- a-InGaZnO4 cooled at a rate of 3 × 10¹² K/s, Zn atom (bonded to 4 O; 3.82 Å from the defect) at an O vacancy holding two H (charge 0; as two H on metals; the missing O was bonded to 1 In, 1 Ga and 2 Zn; nearest metals Ga at 1.9 Å, Zn at 2.2 Å, In at 2.4 Å, Zn at 2.5 Å and Ga at 3.5 Å): DFT-r2SCAN (remark: not checked against measurements; a learned potential made the glass; with the core hole its sign may differ) initial-state Zn 1s binding-energy shift (relative to its element's mean in the defect-free film) 0.16 eV, initial-state Zn 1s binding-energy shift (relative to the same atom without the defect) 0.02 eV